Calculated properties

Calculations on the (100) face of monoclinic Au2K2Te4Th in C2/m (slab thickness = 8.1 Å) with revTPSS yield an electron affinity of 3.74 eV.

With MACE-MPA-0 (machine-learned potential), we obtain for trigonal AlO3Si in P-31m a bulk modulus of 131 GPa.

With hybrid DFT (HSE06), we obtain for an Ag substitutional on Ru (site 1 of 9) in trigonal Ir7Ru9 in P3m1 (3.7% Ag doping) a density of states within about 0.4 eV of the Fermi level of 0.716 states/eV per atom.

Calculations on triclinic HgO3V in P-1 with DFT-LDA (remark: doubtful) yield a hole mass (harmonic mean over directions) of 0.993 m_e.

Calculations on the (11-20) face of trigonal CaIr2O6 in P-31m (slab thickness = 7.9 Å) with MACE-MPA-0 (machine-learned potential) yield a surface energy of 0.98 J/m2.

With DFT-LDA, we obtain for the (11-20) face of trigonal Al2InPSb2 in P3m1 (slab thickness = 4.3 Å) an electron affinity of 3.87 eV.

Calculations on neutral interstitial Cs in tetragonal CsIn2KPb2 in P4mm (24-atom host supercell) with DFT (r2SCAN) yield a largest shift of a host atom of 3.148 Å.

With hybrid DFT (HSE06), we obtain for Nb4Al3 in Cmmm a density of states within about 0.4 eV of the Fermi level of 0.617 states/eV per atom.

With hybrid DFT (HSE06), we obtain for the (110) surface of CoPt2Cu in P4/mmm (5.7 Å film) (remark: doubtful: the cells may be in different spin or electronic states, so their differences needn't come from the stated change) a net moment of 0.78 μB/atom.

Calculations on MgInAsSe in R3m with DFT (r2SCAN) yield a calculated band gap of 1.03 eV.

With DFT (r2SCAN), we obtain for Cd substituting for In (site 3 of 5) in Au4In5Sn3 in Cm (1 in 15) a substitution energy of -0.02 eV.

With rVV10, we obtain for a N substitutional on S (site 2 of 3) in trigonal Ga8S3Te5 in P3m1 (1/9 substitution) a substitution energy of 2.77 eV.